Computed values

Calculations on the (0001) facet of Fe-Ni compound Fe2Ni7 (P-31m, No. 162) (18.1 Å film) with BEEF-vdW yield a theoretical energy band gap of 0.00 eV.
Calculations on a Co_Ag center in AgAlO2 (silver aluminum oxide) (P63/mmc, No. 194) (1 in 8) with HSE06 (remark: doubtful: the run may have ended in a false, metastable or unconverged electronic or spin state) yield a theoretical largest E_g near the Fermi energy of 0.751 eV and a theoretical gap between the highest occupied and lowest unoccupied levels of 0.338 eV. When undoped AgAlO2 (orthorhombic β, Pna21) is measured, the band gap is 2.95 eV.
Calculations on a N_O center (site 4 of 6) in MgO (magnesium oxide) (P3m1, No. 156) (1 in 24) with PBEsol+SOC yield a net spin magnetization integrated over the cell of 1.001 μB, a largest single-site spin moment (m_max) of 0.511 μB and a maximum on-site orbital magnetic moment (absolute value) of 0.000 μB.
With BEEF-vdW, we obtain for URuB4 (uranium ruthenium boride) (Cmmm, No. 65) an average DOS within approximately ±0.4 eV of the Fermi level of 0.987 states/eV per atom.